DFT results

- tetragonal Sr2OTe (space group P4/nmm, #129): r2SCAN + spin-orbit coupling valence spin splitting 0.00 meV, valence spin splitting coefficient α 0.00 eV Å, conduction spin splitting 0.00 meV, conduction spin splitting coefficient α 0.00 eV Å
- triclinic Ti4SnO10 (space group P-1, #2): r2SCAN + spin-orbit coupling valence spin splitting 0.00 meV, valence spin splitting coefficient α 0.00 eV Å, conduction spin splitting 0.00 meV, conduction spin splitting coefficient α 0.00 eV Å
- trigonal LaHfSbO6 (space group P-31c, #163): r2SCAN + spin-orbit coupling valence spin splitting 0.00 meV, valence spin splitting coefficient α 0.00 eV Å, conduction spin splitting 0.00 meV, conduction spin splitting coefficient α 0.00 eV Å
- monoclinic LiBiW2O8 (space group P2/c, #13): r2SCAN + spin-orbit coupling valence spin splitting 0.00 meV, valence spin splitting coefficient α 0.00 eV Å, conduction spin splitting 0.00 meV, conduction spin splitting coefficient α 0.00 eV Å